Calculated properties

According to CAM-B3LYP, Li3AgGe2O6 (No. 4) has a calculated direct gap Eg,dir of 6.212 eV. At the DD-PBE0 level, ZnBr3 (No. 5) (with the lattice vectors of HgBr3) shows a calculated direct gap Eg,dir of 4.854 eV. At the HSE06 level, LN-type ZnSnO3 shows a calculated direct gap Eg,dir of 3.147 eV. Experimentally, it has a band gap of 3.4 eV. According to sX-LDA, In2Ga2AlAs5 (I-4m2) has a calculated direct gap Eg,dir of 0.772 eV. At the DD-RSH-CAM level, In2S3 (No. 12) shows a calculated direct gap Eg,dir of 2.147 eV. In the lab, In2S3 (β, I41/amd) shows a smallest direct gap of 2.0 eV (300 K, optical). At the HSE06 level, Ba2Ag2SeTeF2 (P4mm) (+3% biaxial strain in the (100) plane) shows a calculated direct gap Eg,dir of 1.912 eV, an energy relative to the unstrained structure of 11.02 meV/atom and a ⟨σ∥⟩ (tension positive) of 2.359 GPa. According to HSE06, Al3PAsSb (C2221) (at 4.5 GPa) has a calculated direct gap Eg,dir of 1.760 eV. According to DD-RSH-CAM, BaCdOPo (No. 186) (biaxially strained by +1.5% in the (10-10) plane) (remark: doubtful: the k-mesh, or the interpolation on it, may be too coarse) has a calculated direct gap Eg,dir of 1.401 eV. At the r2SCAN level, NaLi2V3O6 (No. 8) shows a calculated direct gap Eg,dir of 0.949 eV. According to HSE06, Rb2PbZnF6 (No. 225) (at 2.5 GPa) has a calculated direct gap Eg,dir of 6.274 eV. At the HISS+SOC level, Be2Cd2ZnTe5 (R3m) shows a calculated direct gap Eg,dir of 2.149 eV. According to PBE0-1/3, InAl3P4 (P-4m2) (at 1 GPa) has a calculated direct gap Eg,dir of 3.377 eV. According to PBEsol0, AlBN2 (No. 156) (at 4 GPa) has a calculated direct gap Eg,dir of 7.445 eV. According to TASK, Ag2ZnSiO4 (No. 7) ((001) in-plane biaxial strain of +3%, no out-of-plane cell relaxation) has a calculated direct gap Eg,dir of 1.896 eV. According to BEEF-vdW, ZnInGaS4 (I-4) (on the lattice of ZnInGaSe4) has a calculated direct gap Eg,dir of 1.244 eV. At the HSE06 level, BeCdSe2 (No. 115) (biaxially strained by -0.5% in the (001) plane) shows a calculated direct gap Eg,dir of 2.494 eV.